| formula | symmetry | theory | plasma energy [eV] | Fermi velocity v_F (rms) [×10⁵ m/s] | resistivity–mean free path product (ρλ) [×10⁻¹⁶ Ω m²] | lowest free-carrier plasma energy [eV] | largest intraband plasma frequency [eV] | ρλ product along the best axis [×10⁻¹⁶ Ω m²] |
|---|---|---|---|---|---|---|---|---|
| Ba4Zn3 | No. 166 | DFT (r2SCAN) | 2.91 | 3.62 | 22.0 | 2.80 | 2.97 | 21.3 |
| YSc5Rh6 | No. 65 | DFT (r2SCAN) | 4.44 | 6.60 | 17.4 | 4.32 | 4.54 | 16.8 |
| Hf5In3 | No. 123 | DFT (r2SCAN) | 3.84 | 3.98 | 14.4 | 2.49 | 4.36 | 11.1 |
| Mg5Rh | No. 12 | DFT (r2SCAN) | 5.13 | 7.87 | 15.5 | 4.31 | 6.06 | 11.7 |
| Y3Sc3IrGe2 | Amm2 | DFT (r2SCAN) | 1.29 | 1.73 | 54.0 | 0.61 | 1.89 | 26.9 |
| La6CoIn2 | No. 12 | DFT (r2SCAN) | 2.36 | 2.70 | 25.7 | 2.23 | 2.54 | 22.9 |
| Ta3Nb2W3 | Immm | DFT (r2SCAN) | 6.90 | 6.08 | 6.80 | 5.70 | 7.71 | 5.54 |
| Tl5TaSe6 | No. 12 | r2SCAN+rVV10 | 1.97 | 3.98 | 53.9 | 1.68 | 2.35 | 39.0 |